Simulation summary

Crystal & Space group & Functional & Electron effective mass [electron masses] \\
\hline
cubic In$_{7}$IrO$_{8}$V & F$\bar{4}$3m & r²SCAN & 0.30 \\